According to PET-OMat-S (machine-learned potential), BaCuSb [P63/mmc] has a modulus of rigidity (Hill average) of 29.40 GPa, a Hill Young's modulus E_H of 72.57 GPa, a stiffness matrix element C11 of 93.58 GPa, a stiffness matrix element C12 of 27.63 GPa, a stiffness matrix element C13 of 23.82 GPa and a stiffness matrix element C33 of 74.57 GPa.